DFT results

At the r²SCAN level, a Zn atom (bonded to 4 O; 2.16 Å from the defect) at an O vacancy holding two H (charge 0; as two H on metals; the missing O was bonded to 2 In and 1 Zn; nearest metals In at 2.0 Å, In at 2.1 Å, Zn at 2.2 Å, Ga at 2.9 Å and Zn at 3.3 Å) in amorphous InGaZnO4 (cooled at 3 K/ps) (remark: not checked against measurements; a learned potential made the glass; with the core hole its sign may differ) shows an initial-state zinc 1s core-electron binding energy minus its mean value in the film without defects of 0.63 eV and a change in the atom's initial-state Zn 1s binding energy on introducing the defect of 0.72 eV.
At the r²SCAN level, a Zn atom (bonded to 4 O; 3.46 Å from the defect) at interstitial H (charge -1; as a hydroxyl; nearest metals Zn at 2.4 Å, Ga at 2.4 Å, Zn at 2.6 Å, Ga at 2.9 Å and Zn at 3.2 Å) in amorphous oxide with a metal composition of In:Ga:Zn = 1:3:6 (remark: not checked against measurements; a learned potential made the glass; it may ionize in a larger cell; metals trap two of the electrons, and in HSE06 such forms are almost never as stable as charge +1; without the cell's charged background, about 0.2 eV higher per unit of positive charge; with the core hole its sign may differ) shows an initial-state zinc 1s core-electron binding energy minus its mean value in the film without defects of -0.21 eV and a change in the atom's initial-state Zn 1s binding energy on introducing the defect of -0.07 eV.
According to r²SCAN, a Zn atom (bonded to 4 O; 3.69 Å from the defect) at interstitial H (charge -1; as a hydroxyl; nearest metals Zn at 2.3 Å, Zn at 2.4 Å, In at 2.5 Å, Zn at 2.8 Å and Zn at 3.1 Å) in amorphous In-Ga-Zn oxide (In:Ga:Zn = 1:1:2) (remark: not checked against measurements; a learned potential made the glass; metals trap two of the electrons, and in HSE06 such forms are almost never as stable as charge +1; without the cell's charged background, about 0.2 eV higher per unit of positive charge; with the core hole its sign may differ) has an initial-state zinc 1s core-electron binding energy minus its mean value in the film without defects of -0.55 eV and a change in the atom's initial-state Zn 1s binding energy on introducing the defect of -0.10 eV.
At the r²SCAN level, a Zn atom (bonded to 5 O; to 4 O without the defect; 2.34 Å from the defect) at an O vacancy holding two H (charge +2; as one H on metal and a hydroxyl; the missing O was bonded to 1 In and 3 Zn; nearest metals Zn at 1.8 Å, In at 2.0 Å, Zn at 2.4 Å, Zn at 2.4 Å and In at 3.6 Å) in amorphous oxide with a metal composition of In:Ga:Zn = 5:1:6 (remark: not checked against measurements; a learned potential made the glass; includes a lasting rearrangement of the glass; without the cell's charged background, about 0.2 eV higher per unit of positive charge; with the core hole its sign may differ) shows an initial-state zinc 1s core-electron binding energy minus its mean value in the film without defects of -0.11 eV and a change in the atom's initial-state Zn 1s binding energy on introducing the defect of -0.11 eV.
According to r²SCAN, a Zn atom (neighbours O at 1.87, 1.97, 2.07 and 2.20 Å; nearest metal Zn at 2.70 Å; 2.6 Å from the defect) at an O vacancy (charge +2; the missing O was bonded to 1 In and 3 Zn; nearest metals Zn at 1.7 Å, In at 2.0 Å, Zn at 2.6 Å, Zn at 3.1 Å and Zn at 3.2 Å) in amorphous In-Zn oxide (In:Zn = 1:3) (remark: not checked against measurements; a learned potential made the glass; without the cell's charged background, about 0.2 eV higher per unit of positive charge; with the core hole its sign may differ) has an initial-state zinc 1s core-electron binding energy minus its mean value in the film without defects of 0.69 eV and a change in the atom's initial-state Zn 1s binding energy on introducing the defect of 0.32 eV.
According to r²SCAN, a Zn atom (with a share of the trapped electrons; neighbours O at 1.92, 1.96 and 2.02 Å; nearest metal In at 2.67 Å; 1.98 Å from the defect) at an O vacancy (charge 0; the missing O was bonded to 2 In and 2 Zn; nearest metals In at 2.0 Å, Zn at 2.0 Å, Zn at 2.1 Å, In at 2.4 Å and Zn at 3.4 Å) in amorphous oxide of In and Zn in the atomic ratio 1:2 (remark: not checked against measurements; a learned potential made the glass; it may ionize in a larger cell; with the core hole its sign may differ) has an initial-state zinc 1s core-electron binding energy minus its mean value in the film without defects of 0.95 eV and a change in the atom's initial-state Zn 1s binding energy on introducing the defect of 0.67 eV.
According to r²SCAN, a Zn atom (bonded to 4 O; 2.45 Å from the defect) at interstitial H (charge +1; as a hydroxyl; nearest metals Zn at 2.4 Å, Zn at 2.5 Å, In at 2.8 Å, Ga at 3.0 Å and In at 3.1 Å) in amorphous In-Ga-Zn oxide (In:Ga:Zn = 2:1:2) (remark: not checked against measurements; a learned potential made the glass; without the cell's charged background, about 0.2 eV higher per unit of positive charge; with the core hole its sign may differ) has an initial-state zinc 1s core-electron binding energy minus its mean value in the film without defects of -0.05 eV and a change in the atom's initial-state Zn 1s binding energy on introducing the defect of 0.50 eV.
At the r²SCAN level, a Zn atom (bonded to 4 O; 2.69 Å from the defect) at an O vacancy (charge 0; the missing O was bonded to 2 In and 2 Zn; nearest metals In at 1.3 Å, In at 1.8 Å, Zn at 2.3 Å, Zn at 2.7 Å and Ga at 3.5 Å) in amorphous oxide with a metal composition of In:Ga:Zn = 2:1:1 (remark: not checked against measurements; a learned potential made the glass; includes a lasting rearrangement of the glass; with the core hole its sign may differ) shows an initial-state zinc 1s core-electron binding energy minus its mean value in the film without defects of 0.60 eV and a change in the atom's initial-state Zn 1s binding energy on introducing the defect of 0.08 eV.
According to r²SCAN, a Zn atom (bonded to 4 O; 3.96 Å from the defect) at an O vacancy (charge 0; the missing O was bonded to 2 In, 1 Ga and 1 Zn; nearest metals Ga at 1.5 Å, In at 1.9 Å, Zn at 2.0 Å, In at 2.6 Å and Ga at 3.0 Å) in amorphous oxide with a metal composition of In:Ga:Zn = 3:1:2 (remark: not checked against measurements; a learned potential made the glass; with the core hole its sign may differ) has an initial-state zinc 1s core-electron binding energy minus its mean value in the film without defects of -0.14 eV and a change in the atom's initial-state Zn 1s binding energy on introducing the defect of 0.04 eV.
According to r²SCAN, a Zn atom (bonded to 4 O; 3.46 Å from the defect) at an O vacancy holding two H (charge 0; as two H on metals; the missing O was bonded to 2 In and 2 Zn; nearest metals In at 2.1 Å, Zn at 2.2 Å, Zn at 2.3 Å, In at 2.3 Å and Zn at 3.3 Å) in amorphous oxide of In and Zn in the atomic ratio 2:1 (remark: not checked against measurements; a learned potential made the glass; with the core hole its sign may differ) has an initial-state zinc 1s core-electron binding energy minus its mean value in the film without defects of 0.01 eV and a change in the atom's initial-state Zn 1s binding energy on introducing the defect of 0.09 eV.
At the r²SCAN level, a Zn atom (bonded to 4 O; to 5 O without the defect; 2.26 Å from the defect) at an O vacancy holding two H (charge +2; as one H on metal and a hydroxyl; the missing O was bonded to 2 In and 1 Zn; nearest metals In at 2.0 Å, In at 2.1 Å, Zn at 2.3 Å, In at 3.2 Å and Zn at 3.3 Å) in amorphous oxide with a metal composition of In:Ga:Zn = 5:1:3 (remark: not checked against measurements; a learned potential made the glass; without the cell's charged background, about 0.2 eV higher per unit of positive charge; with the core hole its sign may differ) shows an initial-state zinc 1s core-electron binding energy minus its mean value in the film without defects of 0.39 eV and a change in the atom's initial-state Zn 1s binding energy on introducing the defect of 0.57 eV.
At the r²SCAN level, a Zn atom (bonded to 4 O; 3.53 Å from the defect) at an O vacancy holding two H (charge +2; as one H on metal and a hydroxyl; the missing O was bonded to 3 In and 1 Zn; nearest metals In at 2.0 Å, Zn at 2.1 Å, In at 2.3 Å, In at 2.7 Å and Ga at 3.1 Å) in amorphous oxide with a metal composition of In:Ga:Zn = 4:2:3 (remark: not checked against measurements; a learned potential made the glass; without the cell's charged background, about 0.2 eV higher per unit of positive charge; with the core hole its sign may differ) shows an initial-state zinc 1s core-electron binding energy minus its mean value in the film without defects of 0.18 eV and a change in the atom's initial-state Zn 1s binding energy on introducing the defect of -0.11 eV.